| Compound | Space group | Case | experiment | Theory | Electron band mass [m_0] |
|---|---|---|---|---|---|
| 8H-SiC | P63mc | -4.5% uniaxial strain along [0001] | unstrained SiC (phase not stated): electron mass 0.6 m_e | DFT (LDA) | 0.38 |
| ScNbO₄ | Cmmm, orthorhombic | - | - | DFT-PBEsol | 0.83 |